First-principles data

Compound; Symmetry; System; Method; Remark; κ_L along a in a single 100 nm grain [W/(m K)]; Intragranular κ_lat along the b axis (grain size 100 nm) [W/(m K)]; κ_L along c in a single 100 nm grain [W/(m K)]
Ca1 O4 Te1; #60; at a temperature of 300 K; r2SCAN; -; 3.1; 2.5; 4.9
Cd3BeO4; Pmn21; at 600 K; r2SCAN; -; 1.9; 1.5; 2.3
F5 In3 O2; #62; at a temperature of 600 K; r2SCAN; -; 2.2; 1.5; 1.7
Cl2 Re3 Se4 Tl1; #2; at a temperature of 300 K; r2SCAN+rVV10; -; 0.75; 0.36; 0.37
Li1 O2 V1; #12; at a temperature of 600 K; r2SCAN+U; -; 5.4; 5.8; 2.9
Al2 C1 S1; #122; at a temperature of 600 K; r2SCAN; -; 17; 17; 16
O2 S1 Sr2 Te1 Zn2; #156; at a temperature of 300 K; r2SCAN; -; 3.0; 3.0; 1.2
LaNbO4; I41/a; at 300 K; r2SCAN; -; 2.8; 2.8; 2.3
Sc4N2Se3; C2/m; at 300 K; r2SCAN; -; 3.0; 5.2; 3.2
O5 S2 Tb2 Ti2; #139; at a temperature of 600 K; r2SCAN; -; 3.7; 3.7; 1.3
ZrCuSiAs-type LaMnAsO; #129; at a temperature of 600 K; r2SCAN; -; 4.8; 4.8; 1.4
SrCa2Bi2; P-3m1; at 300 K; r2SCAN+rVV10; -; 1.6; 1.6; 1.6
Fe1 Mg2 O6 Te1; #1; at a temperature of 300 K; r2SCAN+U; -; 5.4; 5.2; 5.0
Fe2 O5 Te1; #14; at a temperature of 300 K; r2SCAN+U; -; 2.9; 3.0; 2.9
CrVO4-type TlPO₄; -; at a temperature of 300 K; r2SCAN; -; 3.2; 1.7; 2.5
Ag1 Lu1 Se2; #19; at a temperature of 300 K; r2SCAN; -; 0.62; 0.61; 0.72
In2 S2 Te2 Zn1; #1; at a temperature of 600 K; r2SCAN+rVV10; -; 1.3; 1.6; 1.8
Cu1 La1 Se2; #14; at a temperature of 300 K; r2SCAN+rVV10; -; 0.60; 0.49; 1.1
Na2 O5 Si2; #14; at a temperature of 600 K; r2SCAN; -; 2.5; 2.8; 1.2
BeAs2; P21/c; at 300 K; r2SCAN; -; 7.3; 10; 18
Ir1 S8 Sn3; #12; at a temperature of 300 K; r2SCAN+rVV10; "metallic, and in good metals electrons carry most of the heat; the lattice part leaves out scattering by electrons, so may be too high"; 7.2; 7.2; 4.4
STAS (Sr₃Al₃TaSi₂O₁₄); -; at a temperature of 600 K; r2SCAN; -; 1.5; 1.5; 1.9
Cs2 F6 Th1; #71; at a temperature of 300 K; r2SCAN; -; 2.0; 0.97; 0.76
Ca1 O6 Ru1 Zr1; #163; at a temperature of 300 K; r2SCAN; -; 2.2; 2.2; 1.6
Ba2 O1 P2 Sr2; #139; at a temperature of 300 K; r2SCAN+rVV10; -; 1.5; 1.5; 1.2
Cu1 Ge1 Rh1 S4; #74; at a temperature of 600 K; r2SCAN; -; 3.0; 3.3; 3.2
O3-type NaFeO₂; -; at a temperature of 300 K; r2SCAN+U; -; 10; 10; 4.6
Cr1 O4 Rh1 Zn1; #74; at a temperature of 600 K; r2SCAN+U; -; 10; 12; 9.5
MnTa2O6; Pbcn; at 300 K; r2SCAN+U; -; 2.8; 3.3; 5.3
Ba2 F2 Ge1 S3; #62; at a temperature of 300 K; r2SCAN; -; 2.5; 1.4; 1.5
Cr1 F4 Sn1; #15; at a temperature of 300 K; r2SCAN+U; -; 1.1; 1.8; 2.9
KDyS2; R-3m; at 600 K; r2SCAN+rVV10; -; 2.4; 2.4; 0.99